Simulation summary

Calculations on NiO2 in P63/mmc, No. 194 with PBE+D3(BJ) yield a total energy with respect to the I4/m structure of -35.19 meV atom⁻¹.

With PBE+D2, we obtain for rutile VO2 in P42/mnm (remark: doubtful: it includes the strain energy of another functional's geometry) a total energy with respect to the I4/m structure of -74.66 meV atom⁻¹.